{"compound": "ScBi2FeO6", "space_group": "R3", "system": "Mn substituting for Fe, 1 in 4", "method": "r2SCAN meta-GGA", "remark": "not the ground state; doubtful: it includes the strain energy of another functional's geometry", "substitution energy [eV]": -0.94}